At the HSE06-D3(BJ)//r²SCAN+rVV10 level, the reaction SiCl4(g) → SiCl3* + Cl* (dissociative adsorption) at two top atoms that face each other across a trough (bare Si and bare Si) on otherwise H-saturated Si(110) (1.25 nm² supercell) (remark: not checked against measurements) shows an adsorption energy prior to reaction, negative for binding of -0.47 eV and a reaction energy relative to the separated reactants of -2.48 eV.
At the hybrid DFT (HSE06) level, V_O in a-Sn-Zn-O (Sn:Zn = 1:1) (site-averaged (3 sites), O site coordinated by 1 Sn + 3 Zn, E_F = E_CBM, reference ½O2) (remark: a learned potential made the glass; not checked against measurements; some of its traps are shallow in r2SCAN, and may ionise in a larger cell) shows an E_form, charge state 0 of 2.79 eV.
According to hybrid DFT (HSE06), H interstitial in the interfacial region of Al2O3 on In-terminated (001) InAs (7.1 Å into the InAs from interface 1, the upper cation-terminated (001) face of InAs against Al2O3, bonded to 1 As at charge +1, bonded to 1 In at charge -1) (remark: one site in one model; one charge is only metastable; its depth differs with its charge; this method missed its lab check; includes rebonding) has a mass-weighted atomic displacement on charge capture or emission, ΔQ (+1/-1) of 12.4 amu^½ Å.
According to r²SCAN with a full core hole, an O atom (neighbours Ga at 1.89 Å (which has 4 O), Ga at 1.89 Å (4 O), In at 2.27 Å (5 O), Zn at 2.43 Å (5 O)) in amorphous oxide with a metal composition of In:Ga:Zn = 1:4:1 (defect-free, melt-quenched sample 2, broadened by 1 eV, energy scale aligned to the experimental peak of ZnO) (remark: not checked against measurements; a learned potential made the glass) has an O K-edge peak absorption cross section (single peak) of 1.43 Mb.
At the B3LYP-D4/C-PCM level, the third transition state in the aqueous cleavage of the Zr-O bond of Zr(OSiH3)2(OH)-OSiH3 (a cluster model of a silicate of Zr) by F⁻ (3 further explicit waters, etchant at 1 mol/L, a path on which the metal first binds the new group; at this point: Zr-O breaks) shows a Zr–O distance to the leaving group of 3.375 Å and an abs(ν_imag) of 64 1/cm.
At the rev-vdW-DF2 level, solid Hf2(C7H17N2O)2(OEt)6 (C7H17N2O has SMILES CN(C)CC([O-])CN(C)C) (hypothetical P-1 molecular crystal with the packing of its Ti counterpart, primitive cell with Z = 2, disorder represented by an ordered model) shows a ρ of 1.709 g/cm³.
According to RPBE on rescaled r²SCAN geometries, a free-standing 0.51 nm thick (10-10) film of Ti in P63/mmc (4 atomic layers, both faces Ti-terminated and cut 0.85 Å above the next layer) (remark: a lower magnetic state may have been missed; functionals differ widely on its moments) has a Fermi-level DOS per atom of 2.08 states/(eV atom).
According to PBEsol ΔSCF on r²SCAN+rVV10 geometries, a C atom (bonded to 3 H and O) of intact adsorbed SiMe3(OMe) on ZrO2(-111) (monoclinic, clean surface) (coverage 0.75 × 10¹⁴ cm⁻²) (remark: not checked against measurements; at best metastable, as a reacted form is lower) has a C 1s binding energy shift with respect to C bonded to 3 H and O in gaseous methoxytrimethylsilane of -0.28 eV.
According to DFT (r2SCAN), heavily doped GaSb (F-43m) with 3.12% substitution of Ga by Mg ([Mg] = 5.5×10²⁰ cm⁻³) (periodically arranged neutral impurities, cell dimensions from r2SCAN+rVV10 for the undoped crystal, no spin-orbit interaction) (remark: the same calculation in HSE06 missed its lab check) has a computed carrier-induced bandgap shift at matched hole density (undoped host, uniform neutralising background) of 0.001 eV, an optical gap widening in a charged cell of the undoped host with as many holes and a uniform negative background of 0.487 eV, a m*_h,opt of the undoped host at matched carrier density with jellium compensation of 0.321 m_0 and a bare plasma frequency ω_p of the pristine host at equal hole density in a uniform neutralising background of 1.54 eV.
At the HISS level, a carbon atom occupying an oxygen lattice site in hexagonal La2O3 (net spin moment: 1 μB for charge +1, 2 μB for charge 0, metastable defect configuration for charge 0) (remark: one charge is never the lowest (negative U); this method missed its lab check) shows a (+/0) donor level above the valence band of 5.00 eV and a donor ionization energy (+/0) of 0.89 eV.
According to detailed balance with unit sticking on rev-vdW-DF2, AlH2(dmap) adsorbed on Al/Cu-terminated η2-CuAl(001) (axes b < c < a) (dmap: 1-dimethylamino-2-propoxide) (remark: this method missed its lab check on binding energies) has a base-10 logarithm of the desorption rate constant in s⁻¹ at 200 °C of -8.5, a base-10 logarithm of the desorption rate constant in s⁻¹ at 300 °C of -3.7 and a base-10 logarithm of the desorption rate constant in s⁻¹ at 400 °C of -0.4.
According to DFT (r2SCAN), an O atom (bonded to 2 Ga and 1 Zn; 3.99 Å from the defect) at interstitial H (charge -1; as H on metal; nearest metals Zn at 1.6 Å, Ga at 1.9 Å, Ga at 2.7 Å, Zn at 2.7 Å and Zn at 3.6 Å) in amorphous In-Ga-Zn oxide (In:Ga:Zn = 1:3:2) (remark: not checked against measurements; a learned potential made the glass; usually not the lowest form at this charge; without the cell's charged background, about 0.2 eV higher per unit of positive charge; with the core hole its sign may differ) has an initial-state O 1s core-level binding energy shift relative to the O average in the defect-free film of 0.21 eV and an O 1s binding energy shift in the initial-state approximation, relative to the same atom without the defect of -0.09 eV.
According to hybrid DFT (HSE06), a pair made of a calcium atom occupying a gallium lattice site and a sulfur atom occupying a nitrogen lattice site in wurtzite GaN (charge +1, spin 1/2, about Cs symmetry, nucleus: Ga with 4 N at 1.90 to 2.02 Å, 2.02 Å from the atom with the most spin) (remark: the isotropic part lacks core polarization) has a smallest-magnitude principal value of the ⁶⁹Ga hyperfine tensor of -60.5 MHz, a ⁶⁹Ga principal hyperfine coupling constant (second largest in magnitude) of -63.2 MHz and a ⁶⁹Ga principal hyperfine coupling constant (largest in magnitude) of -68.3 MHz.
At the PBEsol on r²SCAN geometries level, one impact of a neutral 50 eV Ar atom on bare Si0.5Ge0.5(100), with buckled dimers (p(2×2)) (incident along the normal, on a line that passes 0.80 Å from Ge at the top and 1.81 Å from Ge 1.5 Å below the top, slab at 0 K, at the moment of the greatest force on the projectile) (remark: not checked against measurements; one trajectory, not a mean) shows an E_pot relative to the resting slab plus the isolated projectile of 20.90 eV.
At the r²SCAN-D4//ωB97X-D3(BJ) level, the reactant-side complex (gas-phase protolysis, WO(OH)3Cl + H2O → WO(OH)4 + HCl) (in the singlet electronic state) (remark: not checked against measurements) shows an enthalpy at 298 K with respect to the infinitely separated reactants of -53.6 kJ mol⁻¹.
At the DFT (r2SCAN) level, KTaO3 in Pm-3m (cubic perovskite structure, in shear on (110) along [1-10], other stresses relaxed) (remark: past the first instability in r2SCAN) shows an effective elastic constant of the slowest sound wave at shear strain γ = 1.4% of 104.6 GPa, an effective elastic constant of the slowest sound wave at shear strain γ = 3.5% of 99.8 GPa, an effective elastic constant of the slowest sound wave at shear strain γ = 7% of 90.8 GPa, an effective elastic constant of the slowest sound wave at shear strain γ = 14% of 70.6 GPa and an effective elastic constant of the slowest sound wave at shear strain γ = 24.5% of 26.8 GPa.
At the harmonic transition-state theory on r²SCAN+rVV10//rev-vdW-DF2 level, the reaction AlH2(EtCp)* → AlH(EtCp)* + H* on Al-terminated Ni2Al3(10-11) (remark: the same calculation in rev-vdW-DF2 missed its lab check on barriers) shows a log10 of the reverse reaction rate per site in s⁻¹ at unit coverages and 300 °C of 10.2 and a log₁₀ of the surface reaction probability per collision from the gas phase at 300 °C of 0.0.
At the DFT (r2SCAN) level, amorphous InGaZnO4 with one added Pd atom (charge state q = +2, lowest-energy site per supercell, averaged over supercells) (remark: a learned potential made the glass) shows a net Bader charge of Pd of 0.85 e and a net spin magnetization of 0.0 Bohr magnetons.
At the HISS level, a magnesium atom occupying a titanium lattice site in anatase TiO2 in I41/amd (net magnetization 1 μB (q = -1), 0 μB (q = -2)) (remark: one charge is never the lowest (negative U); such values missed their lab check) shows an E_em for electron capture at q = -1 (vertical, if radiative) of 1.12 eV.
At the B3LYP-D4/C-PCM level, the fourth transition state in the aqueous cleavage of the Si-O bond of Si(OH)3-OSi(CH3)3 (a cluster model of a silylated oxide or low-k film) by HF with H3O⁺ (3 further explicit waters, etchant at 1 mol/L, its parts already together, associative path; at this point: Si-O breaks) shows a Si–O distance to the leaving group of 2.490 Å and an abs(ν_imag) of 91 1/cm.
According to r²SCAN on HSE06 geometries, a pair made of a copper atom occupying a zinc lattice site and a magnesium atom occupying a zinc lattice site in wurtzite ZnO in P63mc (charge +1, spin 1, about C1 symmetry, nucleus: O with 1 Cu at 1.89 Å, 1 Mg at 1.97 Å and 2 Zn at 2.03 to 2.04 Å, 1.89 Å from the atom with the most spin) has a spin-up minus spin-down electron count in the atom's Voronoi cell of 0.148 electrons.
According to r²SCAN on HSE06 geometries, the iron interstitial in zinc blende GaAs in F-43m (charge +2, spin 2, about C3v symmetry, nucleus: As with 4 Ga at 2.51 to 2.52 Å and 1 Fe at 2.61 Å, 2.61 Å from the atom with the most spin) (remark: rough, as it's sensitive to the k-mesh) has an arsenic-75 quadrupolar coupling constant C_Q of -6.01 MHz.
According to hybrid DFT (HSE06), an interstitial C atom close to the interface between Al2O3 and 4H-SiC(0001) (4.0 Å past interface 2 into amorphous Al2O3 on the 4H-SiC(000-1) C face, bonds to 1 Al and 2 O when charged +2, to 5 Al when charged -4) (remark: one site in one model; a metastable level; the glass itself may hold the carrier; includes a wider rearrangement of the stack; not converged with the cell's size; its depth differs with its charge; this method missed its lab check) has a Fermi level above the amorphous Al2O3 VBM at which charge states -2 and -3 have equal formation energy of 4.39 eV and a trap depth below the conduction band of amorphous Al2O3, -2/-3 transition of 1.05 eV.
According to DFT (LDA), WSSe bilayer halfway between AbA BcB and AbA CaC stacking, lower layer S-W-Se and upper layer Se-W-S from the bottom (at 4 GPa vertical pressure, sites listed from the bottom up, capitals for anions) (remark: not checked against measurements) has a ΔE (ΔH under pressure) vs. AbA BcB stacking of 42.97 meV per unit cell and an interlayer gap Δz between the interfacial atomic planes of 2.924 Å.